Simulation summary

| Formula | Space group | Case | Theory | Remark | Result |
|---|---|---|---|---|---|
| alpha-cadmium diphosphide | - | titanium-for-cadmium substitution, 1 in every 8 substituted | PBEsol+DMFT | - | maximum long-time d-shell magnetic moment in the paramagnetic phase 1.902 μ_B; maximum instantaneous local moment of a d shell 2.173 μ_B |
| tetragonal Cu2LuSi2 | I4/mmm | - | r2SCAN meta-GGA | - | V/N 15 Å³ per atom |
| tetragonal GaPt4Sr2Zn3 | P-4m2 | neutral platinum on the zinc site (5-fold site), cell size N_atoms = 30 | HSE06 hybrid DFT | - | density of states within about 0.4 eV of the Fermi energy 0.276 states/eV per atom |
| tetragonal AlAs2In2P(1 0 0) surface | I-4m2 | thickness t = 6.2 Å | SCAN+rVV10 | - | EA 4.7 eV |
| triclinic Ba3Cu4Sb4 | P-1 | gold-for-copper substitution (3-fold site), 1 in every 12 substituted | HSE06 hybrid DFT | doubtful | substitution energy E_sub -0.4 eV |
| Fe4Cu2Al3Ga3 | I4/mmm | - | r2SCAN meta-GGA | doubtful: it includes the strain energy of another functional's geometry | formation energy from the elements 0.0 eV atom⁻¹ |
| monoclinic GeSi5Sn6 | Pm | - | HSE06 hybrid DFT | - | density of states within about 0.4 eV of the Fermi energy 0.029 states/eV per atom |
| monoclinic As4La2ScZr | P2/m | neutral vacancy on the scandium sublattice, cell size N_atoms = 32 | r2SCAN meta-GGA | - | average outward displacement of the defect's nearest neighbors 0.057 Å; maximum host-atom displacement 0.078 Å |
| tetragonal InNbZr2(1 1 0) surface | P4/mmm | thickness t = 7.5 Å | HSE06 hybrid DFT | - | vacuum work function 4.3 eV |
| hexagonal CMo2N2Ta | P-6m2 | neutral vacancy on the nitrogen sublattice, cell size N_atoms = 24 | rev-vdW-DF2 | - | density of states within about 0.4 eV of the Fermi energy 0.361 states/eV per atom |
| Mn11Si5 | Pm-3m | - | r2SCAN meta-GGA | - | density of states within about 0.4 eV of the Fermi energy 0.606 states/eV per atom; near-EF spin polarization -54.82 %; largest atomic spin magnetic moment 1.756 μ_B |
| Y2Pd3AgAl4 | C222 | - | r²SCAN+SOC | - | density of states within about 0.4 eV of the Fermi energy 0.562 states/eV per atom |